Q: What does DFT-r2SCAN give for Al3Ta (I4/mmm) (D0₂₂ structure, uniaxial strain normal to (001), lateral dimensions fixed) (remark: past the first instability in r2SCAN)?
A: The separation of the tantalum–aluminum neighbours most extended by the load at 18% applied tensile strain is 3.155 Å, the separation of the tantalum–aluminum neighbours most extended by the load at 21% applied tensile strain is 3.206 Å, the separation of the tantalum–aluminum neighbours most extended by the load at 24% applied tensile strain is 3.257 Å, the separation of the tantalum–aluminum neighbours most extended by the load at 27% applied tensile strain is 3.309 Å and the separation of the tantalum–aluminum neighbours most extended by the load at 30% applied tensile strain is 3.361 Å.